Calculated properties

tetragonal Ag4AuCuN2Te8 (space group P-4) by vdW-DF3-opt1 (remark: doubtful: the cell and its end members may not have kept one structure) → energy of mixing from Ag2CuNTe4 and Ag2AuNTe4 in the P-421m structure -0.494 meV/atom